transition-state theory on r2SCAN+rVV10 gives the reaction [C6H6N]* + MoOCl4 → Cl* + [C6H6N]MoOCl3 at a full inhibitor layer of aniline (bound by aniline → C6H6N* + ½ H2; 4.5 per nm²) on pristine TiN(100) (1.78 nm² cell, gas at 10 Pa) (remark: not checked against measurements; each molecule is taken to wait as the bound ion; from a constrained structure, not a true saddle; other bonds change too; the top may be a constrained point on the way into the layer; with estimated vibrations) a log10 of the reverse rate constant in s⁻¹ (400 °C) of 6.2 and a log10 of the reaction probability per collision (400 °C) of -2.4.
HSE06-D3(BJ)//r2SCAN+rVV10 gives the reaction O-H* + Mo(MeCp)(CO)2(NO) → O-Mo(CO)2(NO)* + MeCpH (Mo(MeCp)(CO)2(NO) = dicarbonyl(methylcyclopentadienyl)(nitrosyl)molybdenum) at a full inhibitor layer of (dimethylamino)trimethylsilane (bound by SiMe3(NMe2) + H* → SiC3H9* + C2H7N; 2.8 per nm²), less one molecule per cell, on amorphous SiO2 with 4.1 OH/nm² (1.45 nm² cell) (remark: not checked against measurements; includes a rearrangement of the surface; one patch of a glass that a learned potential made; the slab has a lower form) a reaction energy (from the separated reactants to the adsorbed products) of 0.09 eV.
r2SCAN+rVV10 gives bis(ethylbenzene)molybdenum adsorbed on chlorinated (-111) surface of monoclinic HfO2 with terminal and bridging Cl coverages of 2.3 and 6.9 nm⁻², respectively (1.31 nm² cell) (remark: not checked against measurements; an electron probably moves on adsorption; includes the strain of a crowded layer) a molecular adsorption energy (negative if bound) of -0.95 eV.
rev-vdW-DF2//r2SCAN+rVV10 gives Si2Cl6 adsorbed on a full inhibitor layer of butanethiol (bound by BuSH → C4H9S* + ½ H2; 6.1 per nm²), less one molecule per cell, on clean (110) surface of tungsten (1.48 nm² cell) (remark: not checked against measurements; the reference layer relaxed to a lower form) a molecular adsorption energy (negative if bound) of -0.46 eV.